Hf2BN (Cmcm) | r²SCAN | ΔH_f -1.37 eV per atom
Y2Co2NiB6 (Cmmm) | r²SCAN | ΔH_f -0.56 eV per atom
CaPd2Ge2 (I4/mmm) | r²SCAN | ΔH_f -0.73 eV per atom
L12 CoPt3 | r2SCAN+rVV10 | ΔH_f -0.13 eV per atom